Simulation summary

At the r2SCAN molecular dynamics level, one impact of a neutral 50 eV Ar atom on F-terminated Si(100)-(2×1) (one F per dimer atom) (tilted 75° from normal incidence, impact parameter 0.63 Å relative to F 1.5 Å above the top and 1.83 Å relative to F 1.5 Å above the top, 0 K, depth referenced to the highest host atom (negative above)) (remark: one trajectory, not a mean) shows a gain in potential energy (at 25.9 fs) of 0.00 eV, a gain in potential energy (at 30.1 fs) of 0.03 eV, a gain in potential energy (at 51.1 fs) of 0.74 eV, a gain in potential energy (at 60 fs) of 13.64 eV, a gain in potential energy (at 72.9 fs) of 3.47 eV and a gain in potential energy (at 111.2 fs) of 14.37 eV. According to r2SCAN molecular dynamics, the recoil ejection of Br from the surface of reconstructed, initially unterminated m-HfO₂(001) with 2 Br substituting for each O (0.9 per nm²) (PKA: outermost Br with 1 Br–Hf bond to the surface, E_PKA = 6.005 eV, direction: outward normal, cell: 1.06 nm², temperature: 0 K, one trajectory) (remark: the fragment may still share charge with the slab where its flight was stopped) has a gain in potential energy (at 14.9 fs) of 0.68 eV, a gain in potential energy (at 30.66 fs) of 1.70 eV, a gain in potential energy (at 45.26 fs) of 2.45 eV, a gain in potential energy (at 63.26 fs) of 3.16 eV, a gain in potential energy (at 84.26 fs) of 3.76 eV and a gain in potential energy (at 111.26 fs) of 4.29 eV.